Calculated properties

Task: estimate the PET-OMat-S (machine-learned potential) result for Ta4WV in P4/mmm.
Answer: elastic stiffness constant C$_{44}$ 26.60 GPa, Poisson's ratio ν$_{H}$ in the Hill approximation 0.412, longitudinal sound velocity v$_{l}$ (polycrystalline) 3.958 km s⁻¹, transverse sound velocity v$_{t}$ of the polycrystalline aggregate 1.532 km s⁻¹ and θ$_{D}$ from elastic constants 200.6 K

Task: estimate the HSE06 result for Pb$_{2}$SrBaO$_{6}$ in I-42m, No. 121.
Answer: density ρ 8.114 g/cm^3, mean nearest-neighbour distance 2.257 Å, a-axis lattice constant 5.908 Å, unit-cell parameter c 8.623 Å, mean interatomic distance between barium and its 8 nearest neighbouring atoms 2.858 Å and mean interatomic distance between strontium and its 8 nearest neighbouring atoms 2.772 Å

Q: What does DD-r²SCANH give for MgCaGe in F-43m, No. 216 (in the unit cell of CaMgSi)?
A: The calculated bandgap is 1.21 eV.

Q: What does r²SCAN give for HfCs$_{2}$BrI$_{5}$ in I4mm, No. 107 (remark: doubtful)?
A: The harmonic mean of the directional hole effective masses is 0.868 m_0.